* saddle point for C migration into the Si-terminated (021) surface of ZrSi₂, axes c < a < b, 1.6 C atoms/nm², between its most stable site up to 2.58 Å deep and that 2.58 to 5.16 Å deep: rev-vdW-DF2 height h of C above the top atoms of the bare surface -3.78 Å, C–Si NN distance 1.82 Å, C–Zr NN distance 2.19 Å, partial charge on C from Bader analysis -2.11 e
* transition state for diffusion of C into the Ni-terminated δ-Ni2Si(100) surface, lattice parameters b < a < c, 1.9 C atoms per nm², between the most stable sites in the 0–2.15 Å and 2.15–4.3 Å depth ranges: rev-vdW-DF2 (remark: the saddle leads to a state with a displaced host atom) height h of C above the top atoms of the bare surface -2.52 Å, C–Si NN distance 1.81 Å, C–Ni NN distance 1.83 Å, partial charge on C from Bader analysis -1.30 e
* atomic carbon on the stepped (101̄5) surface of ruthenium, 1.0 C/nm², most stable site: rev-vdW-DF2 height h of C above the top atoms of the bare surface -0.20 Å, C–Ru NN distance 2.01 Å, partial charge on C from Bader analysis -0.69 e
* C in a subsurface interstitial site below the N-terminated (101̄1) face of TaN in the ε phase, C coverage of 1.2 atoms/nm², most favorable site at most 2.15 Å beneath the surface: rev-vdW-DF2 (remark: a host atom moved far off its site; metastable, as a structure with a displaced host atom lies lower) height h of C above the top atoms of the bare surface -0.72 Å, C–N NN distance 1.46 Å, C–Ta NN distance 2.13 Å, partial charge on C from Bader analysis -0.85 e